First-principles data

- two-layer SnBi2Se4: r2SCAN+rVV10 normal stiffness 35.6 GPa/nm, shear stiffness 17.4 GPa/nm, gap between the layers' outermost nuclei 2.779 Å
- two-layer BiI3: r2SCAN+rVV10 (remark: this method failed a lab check: normal stiffness) normal stiffness 31.0 GPa/nm
- two-layer CuI: r2SCAN+rVV10 (remark: this method failed a lab check: normal stiffness) normal stiffness 44.9 GPa/nm
- bilayer Mg3Si2O5(OH)4 (group 185): r2SCAN+rVV10 (remark: this method failed a lab check: normal stiffness) normal stiffness 77.3 GPa/nm
- two-layer CuTe2I: r2SCAN+rVV10 (remark: this method failed a lab check: normal stiffness) normal stiffness 50.2 GPa/nm
- two-layer NbMoS4: r2SCAN+rVV10 normal stiffness 85.5 GPa/nm, shear stiffness 22.8 GPa/nm, gap between the layers' outermost nuclei 2.946 Å
- two-layer CdCl2: r2SCAN+rVV10 (remark: this method failed a lab check: normal stiffness) normal stiffness 40.8 GPa/nm
- HfNBr bilayer (space group No. 59): r2SCAN+rVV10 (remark: this method failed a lab check: normal stiffness) normal stiffness 37.3 GPa/nm
- two-layer La2TeI2: r2SCAN+rVV10 (remark: this method failed a lab check: normal stiffness) normal stiffness 28.5 GPa/nm
- two-layer MgAsSe3: r2SCAN+rVV10 normal stiffness 44.6 GPa/nm, shear stiffness 14.1 GPa/nm, gap between the layers' outermost nuclei 3.300 Å
- bilayer B2S2O9: r2SCAN+rVV10 (remark: this method failed a lab check: normal stiffness) normal stiffness 42.7 GPa/nm
- black phosphorus bilayer: r2SCAN+rVV10 (remark: this method failed a lab check: normal stiffness) normal stiffness 81.5 GPa/nm